DFT-r2SCAN run on MgCd3SeTe3 (space group Pmm2, No. 25), -1% uniaxial deformation along [010] finished: static dielectric constant = 10
DFT-PBEsol run on NaCuC2 (space group P4/mmm, No. 123), -0.5% uniaxial deformation along [100] (remark: doubtful) finished: static dielectric constant = 7